We ran r2SCAN on SrCa (P-6m2) and found that its volume per atom is 49.9 Å³ per atom.
We ran r2SCAN on Th2Co2Tl (Cmmm) and found that its volume per atom is 21.6 Å³ per atom.